DFT results

r2SCAN+D4 predicts that Hf2TiTe2 [I4/mmm, No. 139] has a formation energy of -0.7 eV per atom.
r2SCAN meta-GGA gives Gd5Y3O12 [I212121] a formation energy of -3.8 eV per atom.